1. BiAuAs (P2_13), (001)-oriented surface, 13.1 Å thick film: PBEsol work function 4.28 eV